Formula  System  Functional  Remark  Result
bare AlN(10-10)  ordered monolayer of the thiol C8H18S (R-SH → RS* + H*, R = octyl, H* on a surface anion), 2.59 molecules per nm², 2 per cell  BEEF-vdW on rev-vdW-DF2 geometries  this kind of calculation missed its lab check; such changes were mostly too negative  change in work function on coating (the step in the vacuum level, with no band bending) -0.64 eV
β-Si3N4(0001) (6.0 OH/nm², 6.0 NH/nm²)  ordered monolayer of the silanetriol C10H7F17O3Si (O-H* + R-Si(OH)3 → O-Si(OH)2R* + H2O, R = 1H,1H,2H,2H-perfluorodecyl), 1-molecule cell, 2 molecules/nm²  rev-vdW-DF2  this kind of calculation missed its lab check; such changes were mostly too negative; the silanes aren't cross-linked  change in work function on coating (the step in the vacuum level, with no band bending) -1.11 eV
bare m-HfO2(001) surface  ordered monolayer of the carboxylic acid C13H26O2 (R-COOH → RCOO* + H*, R = dodecyl, H* on a surface anion), 2-molecule cell, 2.53 molecules/nm²  optB88-vdW on rev-vdW-DF2 geometries  this kind of calculation missed its lab check; such changes were mostly too negative; includes a rearrangement of the surface  change in work function on coating (the step in the vacuum level, with no band bending) -1.75 eV
clean Au(111)  ordered monolayer of the phosphonic acid C12H27O3P (R-PO(OH)2 → RPO3H* + ½ H2, R = dodecyl), 1-molecule cell, 3.43 molecules/nm²  r2SCAN+rVV10 on rev-vdW-DF2 geometries  this kind of calculation missed its lab check; such changes were mostly too negative; without the herringbone reconstruction  change in work function on coating -0.68 eV
clean Ru(0001)  ordered monolayer of the alcohol C12H26O (R-OH → RO* + ½ H2, R = dodecyl), 1-molecule cell, 5.29 molecules/nm²  optB88-vdW on rev-vdW-DF2 geometries  this kind of calculation missed its lab check; such changes were mostly too negative; noisy by about 0.05 eV  change in work function on coating -2.16 eV
bare (100)-oriented TiN surface  ordered monolayer of the carboxylic acid C13H26O2 (R-COOH → RCOO* + ½ H2, R = dodecyl), 2-molecule cell, 3.2 molecules/nm²  r2SCAN+rVV10 on rev-vdW-DF2 geometries  this kind of calculation missed its lab check; such changes were mostly too negative  change in work function on coating 0.31 eV
bare Cu2O(111)  ordered monolayer of the sulfonic acid C8H18O3S (R-SO3H → RSO3* + H*, R = octyl, H* on a surface anion), 4.84 molecules per nm², 3 per cell  optB88-vdW on rev-vdW-DF2 geometries  this kind of calculation missed its lab check; such changes were mostly too negative; a non-stoichiometric surface may be more stable; not every molecule is bonded to the surface; protons moved, so the layer isn't quite the equation's product; includes a rearrangement of the surface  change in work function on coating (the step in the vacuum level, with no band bending) -0.64 eV
clean W(110)  ordered monolayer of the sulfonic acid C12H26O3S (R-SO3H → RSO3* + ½ H2, R = dodecyl), 1-molecule cell, 4.72 molecules/nm²  r2SCAN+rVV10 on rev-vdW-DF2 geometries  this kind of calculation missed its lab check; such changes were mostly too negative  change in work function on coating -3.59 eV